Simulation summary

CdHg2ZnTe3S (space group No. 8) by HSE06 → ΔEf -0.44 eV atom⁻¹
NaInP2Se3S3 (space group No. 1) by rVV10 → ΔEf -0.51 eV atom⁻¹
TaCo2Al (space group Fm-3m) by BEEF-vdW → ΔEf -0.47 eV atom⁻¹
V2Os (space group No. 164) by SevenNet-l3i5 (machine-learned potential) → ΔEf -0.30 eV atom⁻¹
PbGeAs2 (space group No. 122) by LDA → ΔEf 0.13 eV atom⁻¹
PtZn2Cu (space group No. 65) by r²SCAN → ΔEf -0.36 eV atom⁻¹
AgIn3As2Te2 (space group No. 115) by r²SCAN → ΔEf -0.37 eV atom⁻¹
K2MgGeO4 (space group I-4) by LDA → ΔEf -2.32 eV atom⁻¹